Computed values

WC [P-6m2], V_C–S complex, sulfur with 6 W and 8 C in its coordination shell; RPBE on rescaled r2SCAN geometries (remark: not checked against measurements); binding energy of interstitial sulfur to the vacancy excluding ZPE (positive for attraction) 7.18 eV; Eb(S–vacancy) for interstitial S (positive = bound, incl. r²SCAN ZPE) 7.18 eV
ZrN [Fm-3m], V_N–S complex, nearest neighbors of S: 6 Zr; RPBE on rescaled r2SCAN geometries (remark: not checked against measurements; the lowest interstitial has a host atom off its site, which may take a high barrier to reach; in the undisturbed crystal it would dissolve less, bind to vacancies much more strongly and perhaps move faster; the small cell strains the interstitial, raising its energy); binding energy of interstitial sulfur to the vacancy excluding ZPE (positive for attraction) 5.49 eV; Eb(S–vacancy) for interstitial S (positive = bound, incl. r²SCAN ZPE) 5.49 eV
RhSi [Pnma], V_Si–S complex, sulfur with 6 Rh and 2 Si in its coordination shell; DFT-r2SCAN (remark: not checked against measurements); binding energy of interstitial sulfur to the vacancy excluding ZPE (positive for attraction) 5.34 eV; Eb of interstitial S to the vacancy (with ZPE, Eb > 0 for attraction) 5.36 eV
MoSi2 [I4/mmm], V_Si–S complex, sulfur with 5 Mo and 9 Si in its coordination shell; RPBE on rescaled r2SCAN geometries (remark: not checked against measurements); binding energy of interstitial sulfur to the vacancy excluding ZPE (positive for attraction) 6.67 eV; Eb(S–vacancy) for interstitial S (positive = bound, incl. r²SCAN ZPE) 6.69 eV